B3LYP run on CuInSiTe4 (I-4, #82) finished: calculated smallest direct gap = 2.002 eV
DFT (PBEsol) run on Sn3Ge4 (R-3m, #166) finished: elastic Debye temperature = 257.9 K